Calculated properties

We ran r²SCAN on Al6Fe(101) (Cmcm, orthorhombic) (non-spin-polarized) and found that its electron work function is 4.25 eV.

When In2Pd2La(102) (P2_1/m, monoclinic) is calculated with r²SCAN, the electron work function is 3.74 eV.

When Ir3Y2Si5(021) (Ibam, orthorhombic) is calculated with r²SCAN, the electron work function is 4.26 eV.

When Ru2Y5(311) (C2/c, monoclinic) is calculated with r²SCAN, the electron work function is 2.70 eV.

When Sn2NaS3(105) (Immm, orthorhombic) is calculated with RPBE, the electron work function is 4.41 eV.

When L21 GaFeCo2(331) is calculated with r²SCAN, the electron work function is 4.39 eV.

We ran r²SCAN on the (510) surface of Hf5O2 (C2/c) and found that its electron work function is 3.85 eV.

We ran r²SCAN+rVV10 on Ru2Sc(10-10) (P6_3/mmc, hexagonal) and found that its electron work function is 3.66 eV.

We ran r²SCAN on the (11-20) surface of Zr2SiN (P63/mmc) and found that its electron work function is 3.11 eV.

We ran r²SCAN+rVV10 on Bi2La3Te(103) (Immm, orthorhombic) and found that its electron work function is 3.13 eV.

We ran r²SCAN on Al4NiCa(112) (Cmcm, orthorhombic) (non-spin-polarized) and found that its electron work function is 3.98 eV.

We ran r²SCAN+rVV10 on Hf2Y2N3(001) (C2/m, monoclinic) and found that its electron work function is 3.83 eV.

When Rh14Ra5B10(001) (Fmmm, orthorhombic) is calculated with r²SCAN, the electron work function is 2.54 eV.

When Al7Cu2Y3(01-15) (R-3m, rhombohedral) is calculated with r²SCAN, the electron work function is 3.65 eV.

When PdZr5Sb3(0001) (P6_3/mcm, hexagonal) is calculated with r²SCAN, the electron work function is 3.27 eV.

When Nb4TaC5(010) (Immm, orthorhombic) is calculated with r²SCAN, the electron work function is 3.61 eV.

When Ga2Be3Nb3(131) (Cmcm, orthorhombic) is calculated with r²SCAN, the electron work function is 4.53 eV.

We ran r²SCAN+rVV10 on GaY6Te2S3(010) (C2/m, monoclinic) and found that its electron work function is 2.99 eV.

We ran r²SCAN on GaPtLi2(210) (F-43m, cubic) and found that its electron work function is 3.45 eV.

We ran RPBE on HgAuPd2(331) (Fm-3m, cubic) and found that its electron work function is 4.59 eV.

We ran r²SCAN on Pd2Y3(21-31) (R-3, rhombohedral) and found that its electron work function is 3.34 eV.

When the (0001) surface of Sc2Fe3Ru (P63/mmc) is calculated with r²SCAN+rVV10, the electron work function is 3.54 eV.

When Ta2Ti3C4(20-3) (C2/m, monoclinic) is calculated with r²SCAN, the electron work function is 3.89 eV.

When the (010) surface of Y2ThN (Immm) is calculated with r²SCAN+rVV10, the electron work function is 2.93 eV.